DFT results

Ga2Nb5Ge (I4/mcm) by r2SCAN => L* (CIELAB colour) 76, a* (CIELAB colour) 1, b* (CIELAB color) 2, chroma in the CIE L*a*b* colour space 2
Bi3EuO4Cl3 (I4mm) by r2SCAN+rVV10 => average QTAIM charge of Eu 1.78 e, average QTAIM charge of Bi 1.84 e, average QTAIM charge of O -1.26 e, average QTAIM charge of Cl -0.75 e
C34H28CoN4O10 (P-1) by r2SCAN+rVV10 => 2p-projected electron count per C site in the occupied bands 2.5, centre of gravity of the occupied C 2p states with respect to the top of the valence band -6.08 eV, 2p-projected electron count per O site in the occupied bands 4.8, centre of gravity of the occupied O 2p states with respect to the top of the valence band -4.47 eV
double perovskite Ti2MnCaO6 (P42mc) by r2SCAN+U => average Bader volume of Ca 11.0 Å³, average Bader volume of Mn 10.2 Å³, average Bader volume of Ti 6.8 Å³, average Bader volume of O 12.2 Å³